We ran HSE06 ΔSCF on a Si atom (bonded to 1 N at 1.76 Å, 1 O at 1.79 Å and 2 C at 1.80 to 1.82 Å; bonded to the added N; 0.9 Å into the 4H-SiC from the interface) at N on C's site with added H (charge +2; 0.5 Å into the 4H-SiC from the interface) in a stack of SiO₂ on a 4H-SiC(11-20) substrate (remark: atoms' shifts narrowly missed their lab check; one small model of the interface; the frozen core made Si's shifts 12% too large in test molecules) and found that its Si 2p BE shift vs. the same atom without the defect is 2.52 eV.